According to r2SCAN meta-GGA, ZrMn2 intermetallic (space group P6_3/mmc, #194) has a net magnetic moment μ of 0.0 Bohr magnetons per atom.
According to r2SCAN meta-GGA, Co13Pt3 intermetallic (space group Amm2, #38) has a net magnetic moment μ of 1.6 Bohr magnetons per atom.
According to r²SCAN+rVV10, L21 ScPd2In has a net magnetic moment μ of 0.0 Bohr magnetons per atom.
According to optB86b-vdW, Ba2Hg intermetallic (space group I4/mmm, #139) has a net magnetic moment μ of 0.0 Bohr magnetons per atom.
According to r2SCAN meta-GGA, BaPtI6 (space group C2/c) has a net magnetic moment μ of 0.0 Bohr magnetons per atom.
According to GGA-PBEsol, AgTi3Se6 (silver titanium selenide) (space group R-3, #148) has a net magnetic moment μ of 0.0 Bohr magnetons per atom.
At the r2SCAN meta-GGA level, Fe3Ni intermetallic (space group Cmmm, #65) shows a net magnetic moment μ of 2.2 Bohr magnetons per atom.
According to r2SCAN meta-GGA, Zr5Sb4 (zirconium antimonide) (space group P6_3/mcm, #193) has a net magnetic moment μ of 0.0 Bohr magnetons per atom.
At the r2SCAN meta-GGA level, Ru4Pt3 (space group I4/mmm) shows a net magnetic moment μ of 0.0 Bohr magnetons per atom.
At the r2SCAN meta-GGA level, Zr3V3C (space group Fd-3m) shows a net magnetic moment μ of 0.0 Bohr magnetons per atom.
At the r2SCAN meta-GGA level, K2Sr(SO4)2 (space group R-3m, #166) shows a net magnetic moment μ of 0.0 Bohr magnetons per atom.
At the r2SCAN meta-GGA level, MnIr2 (space group Cmcm) shows a net magnetic moment μ of 0.0 Bohr magnetons per atom.
At the r2SCAN meta-GGA level, ZrBeB (zirconium beryllium boride) (space group P-6m2, #187) shows a net magnetic moment μ of 0.0 Bohr magnetons per atom.
According to r2SCAN meta-GGA, Sc2TiO5 (scandium titanium oxide) (space group Cmc2_1, #36) has a net magnetic moment μ of 0.0 Bohr magnetons per atom.
At the HSE06 hybrid DFT level, Ni2V4O9 (nickel vanadium oxide) (space group Cc, #9) shows a net magnetic moment μ of 0.1 Bohr magnetons per atom.
At the r2SCAN meta-GGA level, KO3 (space group I4/mcm) shows a net magnetic moment μ of 0.0 Bohr magnetons per atom.
According to r²SCAN+rVV10, Ca2TiSnSi2O10 (space group P-1, #2) has a net magnetic moment μ of 0.0 Bohr magnetons per atom.
At the r²SCAN+rVV10 level, AsSCl (space group P21/c) shows a net magnetic moment μ of 0.0 Bohr magnetons per atom.
At the r2SCAN meta-GGA level, NaCdVO4 (sodium cadmium vanadium oxide) (space group Cmcm, #63) shows a net magnetic moment μ of 0.0 Bohr magnetons per atom.
At the r2SCAN meta-GGA level, Fe7Ni2 intermetallic (space group P-3m1, #164) shows a net magnetic moment μ of 2.4 Bohr magnetons per atom.
At the HSE06 hybrid DFT level, columbite-type NiV2O6 shows a net magnetic moment μ of 0.2 Bohr magnetons per atom.
At the r2SCAN meta-GGA level, beta-Ga2Se3 (space group Cc) shows a net magnetic moment μ of 0.0 Bohr magnetons per atom.
According to r2SCAN meta-GGA, CaMgNi4 (space group F-43m) has a net magnetic moment μ of 0.2 Bohr magnetons per atom.
According to r2SCAN meta-GGA, Ti3CBi (space group Cmcm) has a net magnetic moment μ of 0.0 Bohr magnetons per atom.